GGA-PBEsol run on orthorhombic calcium metagermanate perovskite, point defect Zn(Ge), sublattice concentration 1/8 finished: substitutional energy = 4.30 eV
rVV10 run on HgC4N2H4Br2 (C2/m, #12), neutral point defect C(N), 26-atom simulation cell finished: total magnetic moment per cell = 1 μ_B, highest spin moment of any atom = 0.184 μ_B
r²SCAN run on B11 TiAu (P4/nmm, #129), point defect Al(Ti), sublattice concentration 1/16 finished: substitutional energy = 0.27 eV
r²SCAN run on MoPd4 (R-3m, #166), neutral point defect V(Pd) (next to 12 Pd), 35-atom simulation cell finished: mean radial shift ⟨Δr⟩ of the defect's first neighbours (negative if inward) = -0.029 Å, maximum atomic displacement in the host lattice = 0.040 Å
r²SCAN run on NiPd3Al4Pb4 (P-43m) finished: mean density of states in a window of roughly ±0.4 eV centred on E_F = 0.317 states/eV per atom, mixing enthalpy with respect to F-43m NiAlPb and F-43m PdAlPb = 0.850 meV atom⁻¹
GGA-PBEsol run on Cu8P (I4/mmm, #139) finished: calculated energy band gap = 0.00 eV
r²SCAN run on TiNbV4 (F-43m) finished: a-axis length = 7.094 Å
r²SCAN run on Y4Co4InGa (C2, #5) finished: enthalpy of formation = -0.29 eV per atom
rMGGAC run on Mg2Ag3In (Cmmm, #65), point defect Ga(In), 25% Ga doping finished: mean density of states in a window of roughly ±0.4 eV centred on E_F = 0.241 states/eV per atom
HSE run on Zr6PdSe2 (P-62m), (10-10) surface, 12.9 Å film (remark: doubtful: it includes the strain energy of another functional's geometry) finished: E_surf = 1.33 J m⁻²
HSE12s run on In2Ga4PAs5 (P3m1, #156) finished: calculated largest spacing between adjacent energy levels near the Fermi level = 0.918 eV, calculated E_gap (HOMO-LUMO) = 0.918 eV
HSEsol+SOC run on Ba4MgIn (P4/mmm, #123) (remark: doubtful) finished: mean density of states in a window of roughly ±0.2 eV centred on E_F = 0.661 states/eV per atom